DFT results

We ran PET-OMat-S (machine-learned potential) on Hf1 N3 Ti1 Zr1 [P3m1] (uniaxial [11-20] strain of +2.4%) and found that its mean atomic volume is 11 Å³/atom.